Relaxed structures from a DFT study of Mg substituting for Cu at the (112)[1-10] symmetric tilt grain boundary in θ-CuAl2

They can include metastable forms and reference structures, such as a clean host or a free molecule. Learned potentials proposed many of the starting structures, and made any amorphous part.

A periodic cell (Al92Cu45Mg), relaxed in r2SCAN with the first 26 atoms held:
138
Lattice="8.4873 4.8752 0 0 9.7504 0 0 0 24.1337" pbc="T T T"
Cu 2.206 10.492 0.028
Al 5.259 6.214 0.235
Cu 5.397 8.657 0.212
Al 5.373 11.349 0.301
Al 1.018 3.475 0.866
Al 1.043 8.431 1.056
Cu 7.33 7.245 1.544
Cu 3.241 7.186 1.645
Cu 7.439 12.091 1.563
Cu 3.236 2.311 1.651
Al 3.938 4.649 1.85
Al 6.684 4.675 1.794
Al 3.839 9.618 1.832
Al 6.823 9.653 1.849
Cu 1.075 7.252 22.241
Cu 5.279 7.357 22.188
Al 4.603 9.841 22.171
Cu 5.276 12.266 22.185
Cu 1.073 2.346 22.286
Al 7.438 8.477 22.813
Al 7.352 13.242 23.09
Al 3.236 3.047 23.456
Al 3.141 7.976 23.458
Al 8.261 5.855 23.911
Al 8.46 10.733 23.936
Cu 2.489 5.522 24.067
Al 1.094 1.103 2.394
Al 1.139 5.875 2.38
Al 5.331 7.288 3.075
Al 5.354 12.122 3.064
Cu 7.468 6.035 3.729
Al 8.275 13.322 3.746
Al 2.432 3.531 3.809
Cu 3.241 6.006 3.797
Al 2.448 8.404 3.819
Al 8.269 8.42 3.762
Cu 3.233 10.891 3.817
Cu 7.511 10.924 3.782
Al 5.372 4.73 4.431
Al 5.373 9.607 4.442
Al 1.12 1.208 5.2
Al 1.135 6.09 5.206
Al 4.034 2.375 5.85
Cu 7.505 4.825 5.815
Al 6.734 7.255 5.837
Cu 7.501 9.689 5.835
Al 6.736 12.14 5.833
Cu 3.26 4.809 5.865
Al 4.034 7.254 5.861
Cu 3.26 9.687 5.872
Al 1.137 3.557 6.483
Al 1.148 8.442 6.517
Al 5.392 4.888 7.247
Al 5.391 9.737 7.264
Cu 3.275 3.608 7.929
Al 2.514 6.071 7.926
Al 8.307 6.072 7.904
Cu 7.515 8.484 7.91
Al 2.495 10.932 7.949
Al 8.309 10.939 7.887
Cu 7.537 13.368 7.889
Cu 3.266 8.5 7.952
Al 5.39 7.232 8.544
Al 5.418 12.111 8.46
Al 1.158 3.608 9.247
Al 1.143 8.682 9.353
Al 6.703 4.913 9.814
Al 6.731 9.768 9.885
Cu 3.24 2.397 10.038
Al 3.996 4.866 10.001
Cu 7.621 12.161 10.02
Cu 7.545 7.247 10.057
Cu 3.227 7.322 10.058
Al 3.968 9.778 10.061
Al 1.235 5.987 10.53
Al 1.232 1.226 10.933
Al 5.407 12.035 11.093
Al 5.392 7.28 11.245
Al 0.079 3.805 11.73
Al 8.191 13.696 11.915
Cu 5.649 4.728 12.053
Cu 3.301 6.014 12.191
Cu 5.662 9.683 12.203
Al 3.081 3.409 12.282
Al 3.005 8.463 12.268
Al 7.713 11.069 12.401
Al 7.403 6.42 12.892
Cu 1.017 2.648 13.621
Al 1.524 5.14 13.735
Cu 0.873 7.534 13.672
Cu 5.164 7.506 13.669
Al 1.489 10.004 13.733
Mg 5.499 12.241 13.688
Al 4.334 5.1 14.166
Al 4.173 9.903 14.161
Al 7.22 8.956 14.37
Al 7.382 4.244 14.599
Al 3.061 2.552 15.146
Al 3.048 7.388 15.129
Cu 0.938 3.809 15.791
Al 0.228 1.419 15.877
Cu 5.26 3.714 15.923
Al 0.167 6.263 15.856
Cu 5.196 8.59 15.941
Cu 0.986 8.657 15.856
Al 6.029 6.272 15.961
Al 6.013 11.032 16.108
Al 3.093 5.065 16.581
Al 3.089 9.935 16.635
Al 7.35 8.558 17.267
Al 7.359 13.416 17.358
Al 1.762 2.52 17.935
Cu 0.986 4.933 17.92
Al 1.735 7.382 17.946
Cu 0.98 9.828 17.945
Cu 5.232 4.947 18
Al 4.426 7.371 18.025
Al 4.444 12.27 18.026
Cu 5.206 9.787 18.052
Al 7.356 6.222 18.617
Al 7.358 11.055 18.631
Al 3.113 4.856 19.39
Al 3.099 9.73 19.416
Cu 0.992 1.257 20.029
Al 0.191 3.628 19.992
Cu 0.985 6.116 20.014
Al 0.205 8.512 20.024
Al 6.029 3.689 20.071
Cu 5.242 6.147 20.077
Al 6.023 8.558 20.086
Cu 5.245 11.02 20.098
Al 3.117 2.512 20.706
Al 3.115 7.384 20.7
Al 7.375 5.937 21.389
Al 7.386 10.923 21.416
Al 1.716 4.748 21.916
Al 1.745 9.658 21.935
Al 4.531 4.928 22.093

A slab (Al92Cu45Mg), relaxed in r2SCAN with the first 26 atoms held:
138
Lattice="8.4873 4.8752 0 0 9.7504 0 0 0 36.73" pbc="T T F"
Al 4.653 9.861 16.33
Cu 5.326 12.283 16.344
Cu 1.134 2.365 16.442
Cu 1.128 7.278 16.404
Cu 5.34 7.372 16.353
Al 7.498 8.501 16.944
Al 7.402 13.268 17.236
Al 3.289 3.054 17.622
Al 3.202 7.982 17.62
Al 0.022 5.878 18.091
Al 8.321 5.877 18.073
Cu 2.542 5.522 18.235
Cu 2.274 10.495 18.33
Al 5.314 6.227 18.544
Cu 5.461 8.673 18.502
Al 5.428 11.358 18.605
Al 1.071 3.484 19.176
Al 1.094 8.432 19.334
Cu 7.394 7.242 19.864
Cu 7.496 12.094 19.878
Cu 3.29 2.313 19.969
Cu 3.291 7.186 19.957
Al 6.75 4.679 20.083
Al 3.899 9.619 20.14
Al 6.899 9.654 20.135
Al 3.986 4.658 20.159
Al 3.206 8.314 6.539
Al 3.202 3.48 6.976
Cu 3.199 6.042 7.177
Al 7.557 6.23 7.541
Al 7.324 11.101 7.54
Al 1.13 4.961 7.66
Al 5.261 4.968 7.689
Cu 1.134 7.434 7.792
Cu 5.271 7.442 7.804
Cu 1.139 2.538 7.921
Cu 5.265 12.293 7.931
Al 1.752 9.944 7.954
Al 4.641 9.948 7.976
Al 7.392 8.646 8.604
Al 7.492 13.518 8.594
Al 3.204 7.393 9.347
Al 3.205 2.399 9.471
Cu 1.094 3.788 10.005
Cu 5.312 3.795 10.023
Al 0.335 6.221 10.023
Al 6.065 6.237 10.044
Cu 1.069 8.615 10.009
Cu 5.326 8.625 10.04
Al 0.317 1.346 10.062
Al 6.085 11.108 10.08
Al 3.202 5.057 10.681
Al 3.195 9.83 10.71
Al 7.441 8.578 11.436
Al 7.439 13.453 11.434
Al 1.839 2.513 12.097
Cu 1.076 4.946 12.103
Cu 5.318 4.961 12.129
Al 1.843 7.389 12.088
Al 4.541 7.404 12.112
Cu 1.066 9.821 12.105
Cu 5.323 9.841 12.147
Al 4.559 12.284 12.119
Al 7.44 6.227 12.747
Al 7.441 11.099 12.753
Al 3.197 4.883 13.524
Al 3.191 9.727 13.518
Cu 1.066 1.268 14.181
Al 0.256 3.645 14.15
Al 6.097 3.706 14.209
Cu 1.058 6.144 14.175
Cu 5.324 6.172 14.212
Al 0.272 8.527 14.163
Al 6.086 8.586 14.226
Cu 5.314 11.037 14.231
Al 3.187 2.527 14.852
Al 3.192 7.407 14.862
Al 7.441 5.949 15.544
Al 7.452 10.951 15.559
Al 1.778 4.774 16.072
Al 1.815 9.681 16.085
Al 4.595 4.947 16.239
Al 1.145 1.104 20.711
Al 1.184 5.894 20.693
Al 5.379 7.296 21.394
Al 5.399 12.118 21.389
Cu 7.511 6.035 22.04
Al 2.467 3.541 22.128
Cu 3.276 6.019 22.127
Al 2.496 8.42 22.142
Al 8.301 8.425 22.09
Cu 7.547 10.928 22.096
Al 8.318 13.321 22.073
Cu 3.27 10.898 22.159
Al 5.396 4.739 22.726
Al 5.394 9.604 22.771
Al 1.14 1.206 23.549
Al 1.156 6.119 23.538
Cu 7.525 4.824 24.129
Al 4.004 2.394 24.245
Cu 3.247 4.826 24.199
Al 4.02 7.278 24.244
Al 6.739 7.254 24.152
Cu 3.273 9.694 24.239
Cu 7.519 9.701 24.158
Al 6.739 12.134 24.167
Al 1.137 3.562 24.849
Al 1.169 8.471 24.927
Al 5.373 4.932 25.461
Al 5.385 9.784 25.593
Cu 7.49 8.454 26.229
Al 8.366 10.989 26.198
Cu 7.523 13.339 26.217
Cu 3.248 3.671 26.316
Al 2.551 6.129 26.344
Al 8.303 6.056 26.259
Al 2.51 10.966 26.338
Cu 3.248 8.528 26.391
Al 5.317 7.28 27.016
Al 5.325 12.118 27.006
Al 1.071 3.639 27.642
Al 1.111 8.652 27.849
Al 6.348 4.865 27.882
Al 6.706 9.917 28.008
Cu 3.225 2.459 28.441
Cu 7.404 7.122 28.397
Cu 7.437 12.326 28.525
Al 3.519 4.871 28.591
Cu 3.29 7.338 28.628
Al 3.831 9.85 28.563
Al 0.967 6.057 28.913
Al 1.221 1.378 29.216
Cu 5.621 8.554 29.618
Al 5.428 6.205 29.967
Mg 5.213 3.195 30.107
Al 7.791 4.713 30.062
Al 8.325 8.609 30.132
Al 6.802 10.714 30.519

A slab (Al92Cu45Mg), relaxed in r2SCAN with the first 26 atoms held:
138
Lattice="8.4873 4.8752 0 0 9.7504 0 0 0 36.73" pbc="T T F"
Al 4.653 9.861 16.33
Cu 5.326 12.283 16.344
Cu 1.134 2.365 16.442
Cu 1.128 7.278 16.404
Cu 5.34 7.372 16.353
Al 7.498 8.501 16.944
Al 7.402 13.268 17.236
Al 3.289 3.054 17.622
Al 3.202 7.982 17.62
Al 0.022 5.878 18.091
Al 8.321 5.877 18.073
Cu 2.542 5.522 18.235
Cu 2.274 10.495 18.33
Al 5.314 6.227 18.544
Cu 5.461 8.673 18.502
Al 5.428 11.358 18.605
Al 1.071 3.484 19.176
Al 1.094 8.432 19.334
Cu 7.394 7.242 19.864
Cu 7.496 12.094 19.878
Cu 3.29 2.313 19.969
Cu 3.291 7.186 19.957
Al 6.75 4.679 20.083
Al 3.899 9.619 20.14
Al 6.899 9.654 20.135
Al 3.986 4.658 20.159
Al 3.207 8.315 6.54
Al 3.201 3.481 6.976
Cu 3.199 6.043 7.178
Al 7.556 6.231 7.542
Al 7.324 11.102 7.539
Al 1.128 4.962 7.657
Al 5.259 4.969 7.692
Cu 1.134 7.436 7.791
Cu 5.271 7.444 7.805
Cu 1.139 2.539 7.92
Cu 5.265 12.294 7.932
Al 1.752 9.945 7.954
Al 4.641 9.949 7.978
Al 7.392 8.648 8.604
Al 7.493 13.519 8.594
Al 3.205 7.394 9.347
Al 3.205 2.4 9.47
Cu 1.095 3.79 10.004
Cu 5.314 3.796 10.025
Al 0.336 6.222 10.021
Al 6.066 6.238 10.046
Cu 1.07 8.616 10.009
Cu 5.327 8.626 10.041
Al 0.318 1.348 10.062
Al 6.086 11.109 10.081
Al 3.203 5.058 10.681
Al 3.196 9.832 10.71
Al 7.442 8.579 11.436
Al 7.44 13.453 11.434
Al 1.84 2.514 12.096
Cu 1.076 4.947 12.102
Cu 5.318 4.962 12.13
Al 1.843 7.39 12.088
Al 4.543 7.404 12.113
Cu 1.066 9.822 12.104
Cu 5.323 9.841 12.146
Al 4.56 12.285 12.12
Al 7.441 6.228 12.747
Al 7.441 11.101 12.753
Al 3.197 4.885 13.523
Al 3.192 9.728 13.518
Al 0.258 3.646 14.15
Cu 1.067 1.269 14.18
Al 6.099 3.705 14.211
Cu 1.06 6.146 14.175
Cu 5.325 6.173 14.213
Al 0.272 8.528 14.163
Al 6.086 8.587 14.226
Cu 5.315 11.038 14.231
Al 3.188 2.528 14.851
Al 3.193 7.407 14.862
Al 7.443 5.951 15.543
Al 7.453 10.95 15.558
Al 1.78 4.774 16.071
Al 1.817 9.682 16.084
Al 4.597 4.947 16.239
Al 1.148 1.099 20.704
Al 1.192 5.893 20.693
Al 5.379 7.294 21.393
Al 5.402 12.127 21.384
Cu 7.514 6.041 22.033
Al 2.473 3.546 22.138
Cu 3.288 6.02 22.138
Al 2.498 8.417 22.142
Al 8.306 8.428 22.085
Cu 7.553 10.933 22.089
Al 8.319 13.331 22.067
Cu 3.274 10.904 22.16
Al 5.401 4.738 22.752
Al 5.402 9.613 22.762
Al 1.145 1.229 23.532
Al 1.164 6.112 23.538
Cu 7.526 4.83 24.119
Al 6.744 7.271 24.149
Cu 7.523 9.707 24.14
Cu 3.272 4.817 24.217
Cu 3.283 9.69 24.221
Al 6.746 12.139 24.156
Al 4.029 2.402 24.25
Al 4.034 7.264 24.258
Al 1.153 3.591 24.882
Al 1.156 8.457 24.9
Al 5.399 4.944 25.544
Al 5.401 9.8 25.59
Al 8.357 6.127 26.123
Cu 7.498 8.476 26.234
Al 8.313 10.971 26.209
Cu 7.504 13.33 26.216
Al 2.514 6.093 26.326
Cu 3.258 8.495 26.344
Al 2.559 10.966 26.295
Cu 3.255 3.659 26.36
Al 5.361 12.174 27.011
Al 5.386 7.355 27.1
Al 1.01 3.582 27.704
Al 1.028 8.376 27.734
Al 6.667 5.076 27.915
Al 6.69 9.834 28.061
Cu 3.196 2.362 28.505
Cu 3.21 7.226 28.561
Al 3.276 9.651 28.587
Al 0.887 1.096 28.733
Al 3.239 4.802 28.657
Cu 7.316 12.272 28.685
Al 0.872 5.996 28.981
Cu 5.259 3.756 29.488
Cu 5.244 8.638 29.627
Al 5.028 11.15 29.85
Al 5.152 6.212 29.865
Mg 7.62 7.612 30.045
Al 7.472 4.649 30.364
Al 7.309 10.357 30.666

A slab (Al92Cu45Mg), relaxed in r2SCAN with the first 26 atoms held:
138
Lattice="8.4873 4.8752 0 0 9.7504 0 0 0 36.73" pbc="T T F"
Al 4.653 9.861 16.33
Cu 5.326 12.283 16.344
Cu 1.134 2.365 16.442
Cu 1.128 7.278 16.404
Cu 5.34 7.372 16.353
Al 7.498 8.501 16.944
Al 7.402 13.268 17.236
Al 3.289 3.054 17.622
Al 3.202 7.982 17.62
Al 0.022 5.878 18.091
Al 8.321 5.877 18.073
Cu 2.542 5.522 18.235
Cu 2.274 10.495 18.33
Al 5.314 6.227 18.544
Cu 5.461 8.673 18.502
Al 5.428 11.358 18.605
Al 1.071 3.484 19.176
Al 1.094 8.432 19.334
Cu 7.394 7.242 19.864
Cu 7.496 12.094 19.878
Cu 3.29 2.313 19.969
Cu 3.291 7.186 19.957
Al 6.75 4.679 20.083
Al 3.899 9.619 20.14
Al 6.899 9.654 20.135
Al 3.986 4.658 20.159
Mg 3.209 5.735 5.597
Al 3.194 3.144 6.602
Al 3.192 8.207 6.622
Al 7.43 6.212 7.568
Al 7.429 11.085 7.569
Cu 1.118 7.424 7.836
Cu 5.264 7.434 7.849
Cu 1.095 2.574 7.876
Al 1.675 9.949 7.894
Al 4.68 9.959 7.927
Cu 5.287 12.331 7.887
Al 1.74 5.021 8.005
Al 4.63 5.029 8.029
Al 7.422 8.684 8.579
Al 7.441 13.558 8.574
Al 3.195 2.529 9.317
Al 3.194 7.348 9.321
Al 0.313 1.344 10.037
Cu 1.053 3.754 10.046
Al 0.315 6.226 10.042
Cu 1.073 8.633 10.003
Cu 5.306 8.644 10.034
Cu 5.332 3.762 10.064
Al 6.068 6.241 10.06
Al 6.071 11.106 10.057
Al 3.189 9.911 10.64
Al 3.191 5.037 10.691
Al 7.42 8.589 11.435
Al 7.446 13.462 11.436
Al 1.845 2.509 12.092
Cu 1.066 4.95 12.121
Cu 5.315 4.967 12.147
Al 1.832 7.39 12.084
Al 4.543 7.405 12.111
Cu 1.075 9.829 12.095
Cu 5.303 9.849 12.137
Al 4.542 12.283 12.118
Al 7.437 6.231 12.75
Al 7.435 11.105 12.757
Al 3.193 4.876 13.53
Al 3.187 9.742 13.508
Cu 1.063 1.267 14.179
Al 0.257 3.646 14.157
Al 6.094 3.708 14.216
Cu 1.06 6.152 14.183
Cu 5.317 6.177 14.22
Al 0.271 8.531 14.16
Al 6.082 8.591 14.222
Cu 5.312 11.037 14.228
Al 3.186 2.524 14.857
Al 3.19 7.41 14.855
Al 7.442 5.953 15.543
Al 7.449 10.954 15.561
Al 1.783 4.774 16.074
Al 1.818 9.681 16.083
Al 4.596 4.948 16.248
Al 1.144 1.105 20.707
Al 1.188 5.893 20.691
Al 5.377 7.288 21.396
Al 5.403 12.123 21.386
Cu 7.51 6.037 22.041
Al 2.468 3.54 22.135
Cu 3.276 6.014 22.137
Al 2.489 8.414 22.135
Al 8.305 8.422 22.085
Cu 7.554 10.929 22.089
Al 8.313 13.327 22.066
Cu 3.272 10.901 22.158
Al 5.395 4.733 22.739
Al 5.399 9.607 22.74
Al 1.136 1.227 23.54
Al 1.156 6.106 23.551
Cu 7.525 4.833 24.13
Al 6.742 7.26 24.148
Cu 7.529 9.704 24.147
Al 6.742 12.138 24.148
Cu 3.246 4.808 24.216
Al 4.003 7.264 24.249
Cu 3.246 9.688 24.22
Al 4.005 2.391 24.256
Al 1.147 3.566 24.906
Al 1.148 8.448 24.905
Al 5.361 4.914 25.487
Al 5.362 9.79 25.486
Al 8.351 6.102 26.233
Cu 7.504 8.457 26.216
Al 8.348 10.979 26.241
Cu 7.505 13.337 26.207
Al 2.529 6.091 26.348
Cu 3.231 3.634 26.359
Cu 3.236 8.51 26.357
Al 2.533 10.964 26.354
Al 5.312 7.288 26.988
Al 5.31 12.169 26.991
Al 1.042 3.638 27.781
Al 6.483 4.998 27.848
Al 1.042 8.515 27.774
Al 6.474 9.874 27.849
Cu 7.358 7.351 28.538
Cu 7.359 12.226 28.535
Cu 3.26 2.384 28.594
Al 3.436 4.824 28.607
Cu 3.26 7.26 28.588
Al 3.432 9.698 28.616
Al 1.007 1.213 28.954
Al 1.007 6.09 28.95
Cu 5.365 3.721 29.605
Cu 5.364 8.597 29.609
Al 5.342 6.225 29.93
Al 5.341 11.101 29.934
Al 7.641 4.578 30.193
Al 7.64 9.462 30.192

A slab (Al92Cu45Mg), relaxed in r2SCAN with the first 26 atoms held:
138
Lattice="8.4873 4.8752 0 0 9.7504 0 0 0 36.73" pbc="T T F"
Al 4.653 9.861 16.33
Cu 5.326 12.283 16.344
Cu 1.134 2.365 16.442
Cu 1.128 7.278 16.404
Cu 5.34 7.372 16.353
Al 7.498 8.501 16.944
Al 7.402 13.268 17.236
Al 3.289 3.054 17.622
Al 3.202 7.982 17.62
Al 0.022 5.878 18.091
Al 8.321 5.877 18.073
Cu 2.542 5.522 18.235
Cu 2.274 10.495 18.33
Al 5.314 6.227 18.544
Cu 5.461 8.673 18.502
Al 5.428 11.358 18.605
Al 1.071 3.484 19.176
Al 1.094 8.432 19.334
Cu 7.394 7.242 19.864
Cu 7.496 12.094 19.878
Cu 3.29 2.313 19.969
Cu 3.291 7.186 19.957
Al 6.75 4.679 20.083
Al 3.899 9.619 20.14
Al 6.899 9.654 20.135
Al 3.986 4.658 20.159
Al 3.208 8.313 6.542
Al 3.203 3.479 6.977
Cu 3.2 6.041 7.18
Al 7.557 6.229 7.542
Al 7.325 11.1 7.54
Al 1.129 4.961 7.659
Al 5.262 4.967 7.69
Cu 1.135 7.434 7.792
Cu 5.272 7.442 7.807
Cu 1.139 2.537 7.921
Cu 5.266 12.293 7.933
Al 1.753 9.943 7.955
Al 4.641 9.948 7.978
Al 7.393 8.646 8.604
Al 7.493 13.518 8.595
Al 3.205 7.393 9.349
Al 3.206 2.399 9.471
Cu 1.095 3.788 10.005
Cu 5.314 3.795 10.025
Al 0.336 6.22 10.022
Al 6.067 6.237 10.046
Cu 1.07 8.614 10.01
Cu 5.327 8.625 10.041
Al 0.318 1.346 10.062
Al 6.086 11.108 10.082
Al 3.202 5.056 10.683
Al 3.196 9.831 10.711
Al 7.442 8.578 11.436
Al 7.44 13.453 11.435
Al 1.84 2.513 12.097
Cu 1.076 4.946 12.103
Cu 5.319 4.961 12.131
Al 1.843 7.389 12.089
Al 4.543 7.404 12.113
Cu 1.066 9.821 12.105
Cu 5.323 9.84 12.147
Al 4.56 12.284 12.12
Al 7.44 6.228 12.747
Al 7.441 11.1 12.752
Al 3.196 4.884 13.524
Al 3.191 9.728 13.518
Cu 1.067 1.268 14.181
Al 0.257 3.645 14.151
Al 6.099 3.705 14.211
Cu 1.059 6.145 14.175
Cu 5.325 6.173 14.213
Al 0.271 8.527 14.164
Al 6.086 8.586 14.227
Cu 5.315 11.037 14.231
Al 3.188 2.527 14.851
Al 3.192 7.406 14.862
Al 7.442 5.952 15.544
Al 7.452 10.952 15.559
Al 1.781 4.774 16.071
Al 1.817 9.681 16.084
Al 4.597 4.947 16.239
Al 1.14 1.102 20.708
Al 1.181 5.896 20.694
Al 5.378 7.292 21.393
Al 5.403 12.12 21.387
Cu 7.507 6.041 22.044
Al 2.458 3.542 22.125
Cu 3.276 6.022 22.127
Al 2.485 8.418 22.132
Al 8.292 8.426 22.102
Cu 7.547 10.924 22.102
Al 8.309 13.327 22.075
Cu 3.269 10.902 22.155
Al 5.4 4.737 22.725
Al 5.402 9.605 22.754
Al 1.132 1.227 23.542
Al 1.15 6.111 23.547
Cu 7.524 4.835 24.138
Al 4.033 2.398 24.228
Cu 3.248 4.812 24.19
Al 4.026 7.264 24.233
Al 6.761 7.27 24.189
Cu 3.26 9.69 24.211
Cu 7.519 9.7 24.18
Al 6.758 12.139 24.169
Al 1.13 3.575 24.883
Al 1.131 8.451 24.907
Al 5.367 4.944 25.462
Al 5.373 9.787 25.539
Al 8.326 6.095 26.243
Cu 7.495 13.352 26.248
Cu 3.261 3.65 26.32
Al 2.49 6.088 26.311
Cu 3.226 8.482 26.317
Cu 7.491 8.466 26.322
Al 2.531 10.973 26.28
Al 8.292 10.971 26.268
Al 5.315 7.327 27.015
Al 5.337 12.184 26.964
Al 1.13 3.585 27.663
Al 1.043 8.412 27.767
Al 6.388 5.033 27.851
Al 6.451 9.918 27.982
Cu 3.272 2.373 28.512
Al 3.469 9.656 28.486
Al 3.358 4.815 28.594
Cu 3.215 7.235 28.571
Cu 7.312 12.24 28.638
Al 1.123 1.098 28.815
Al 0.921 5.986 28.951
Mg 7.471 7.512 29.242
Cu 5.29 3.751 29.603
Cu 5.265 8.66 29.761
Al 5.12 6.212 29.994
Al 5.026 11.174 30.003
Al 7.588 4.641 30.151
Al 7.338 10.159 30.514

A slab (Al92Cu45Mg), relaxed in r2SCAN with the first 26 atoms held:
138
Lattice="8.4873 4.8752 0 0 9.7504 0 0 0 36.73" pbc="T T F"
Al 4.653 9.861 16.33
Cu 5.326 12.283 16.344
Cu 1.134 2.365 16.442
Cu 1.128 7.278 16.404
Cu 5.34 7.372 16.353
Al 7.498 8.501 16.944
Al 7.402 13.268 17.236
Al 3.289 3.054 17.622
Al 3.202 7.982 17.62
Al 0.022 5.878 18.091
Al 8.321 5.877 18.073
Cu 2.542 5.522 18.235
Cu 2.274 10.495 18.33
Al 5.314 6.227 18.544
Cu 5.461 8.673 18.502
Al 5.428 11.358 18.605
Al 1.071 3.484 19.176
Al 1.094 8.432 19.334
Cu 7.394 7.242 19.864
Cu 7.496 12.094 19.878
Cu 3.29 2.313 19.969
Cu 3.291 7.186 19.957
Al 6.75 4.679 20.083
Al 3.899 9.619 20.14
Al 6.899 9.654 20.135
Al 3.986 4.658 20.159
Al 3.205 8.313 6.542
Al 3.201 3.479 6.976
Cu 3.199 6.041 7.178
Al 7.556 6.229 7.543
Al 7.323 11.1 7.539
Al 1.128 4.961 7.66
Al 5.26 4.967 7.691
Cu 1.133 7.434 7.792
Cu 5.27 7.441 7.806
Cu 1.137 2.537 7.921
Cu 5.264 12.293 7.932
Al 1.75 9.944 7.955
Al 4.641 9.948 7.977
Al 7.391 8.647 8.604
Al 7.491 13.517 8.595
Al 3.203 7.392 9.349
Al 3.204 2.399 9.471
Cu 1.093 3.788 10.005
Cu 5.312 3.794 10.025
Al 0.334 6.22 10.022
Al 6.064 6.237 10.046
Cu 1.068 8.614 10.01
Cu 5.325 8.625 10.041
Al 0.316 1.346 10.063
Al 6.085 11.108 10.081
Al 3.201 5.055 10.683
Al 3.195 9.831 10.71
Al 7.44 8.578 11.436
Al 7.438 13.452 11.435
Al 1.838 2.513 12.097
Cu 1.075 4.946 12.103
Cu 5.318 4.961 12.131
Al 1.842 7.388 12.088
Al 4.542 7.403 12.114
Cu 1.065 9.82 12.105
Cu 5.322 9.84 12.147
Al 4.559 12.284 12.12
Al 7.44 6.227 12.747
Al 7.44 11.1 12.752
Al 3.196 4.884 13.523
Al 3.191 9.727 13.518
Cu 1.066 1.267 14.181
Al 0.256 3.645 14.152
Al 6.098 3.705 14.21
Cu 1.059 6.145 14.175
Cu 5.325 6.172 14.214
Al 0.272 8.527 14.164
Al 6.085 8.587 14.227
Cu 5.314 11.037 14.23
Al 3.188 2.527 14.851
Al 3.192 7.406 14.861
Al 7.442 5.952 15.544
Al 7.451 10.952 15.559
Al 1.781 4.774 16.07
Al 1.816 9.681 16.085
Al 4.598 4.947 16.241
Al 1.143 1.102 20.706
Al 1.183 5.895 20.695
Al 5.376 7.285 21.393
Al 5.404 12.127 21.388
Cu 7.51 6.04 22.04
Al 2.464 3.544 22.134
Cu 3.273 6.016 22.134
Al 2.487 8.417 22.137
Al 8.301 8.426 22.098
Cu 7.549 10.925 22.094
Al 8.312 13.327 22.068
Cu 3.271 10.902 22.157
Al 5.394 4.739 22.745
Al 5.398 9.605 22.732
Al 1.137 1.236 23.537
Al 1.149 6.106 23.559
Cu 7.527 4.827 24.128
Al 6.742 12.138 24.149
Al 4.01 2.399 24.248
Cu 3.244 4.814 24.214
Al 4.004 7.269 24.246
Al 6.74 7.26 24.156
Cu 3.248 9.694 24.222
Cu 7.521 9.71 24.166
Al 1.131 3.589 24.916
Al 1.151 8.446 24.905
Al 5.371 4.901 25.505
Al 5.364 9.818 25.47
Al 8.373 6.13 26.177
Cu 7.471 8.468 26.247
Cu 7.505 13.322 26.209
Cu 3.231 3.646 26.346
Al 2.487 6.109 26.319
Al 8.266 10.938 26.325
Al 2.53 10.979 26.343
Cu 3.251 8.523 26.363
Al 5.297 7.225 26.967
Al 5.319 12.175 27
Al 1.044 8.539 27.747
Al 1.04 3.687 27.79
Al 6.62 5.051 27.853
Al 6.243 9.749 27.915
Al 3.503 4.864 28.539
Cu 7.385 12.12 28.528
Cu 3.233 2.425 28.571
Cu 3.288 7.302 28.587
Cu 7.323 7.449 28.573
Al 3.443 9.741 28.605
Al 0.965 1.232 28.914
Al 1.134 6.165 28.953
Cu 5.419 3.725 29.494
Al 5.434 6.106 29.913
Al 5.33 11.199 29.945
Al 7.743 9.635 30.047
Al 7.755 14.138 30.187
Mg 5.116 8.595 30.578
